First-principles data

DFT (r2SCAN) predicts that HfMo2B2 [P4/mbm] has a magnetic moment of 0.00 μB/atom.